DFT results

- Nb4P3N [R3m, no. 160]: r2SCAN+rVV10 formation energy per atom -1.06 eV/atom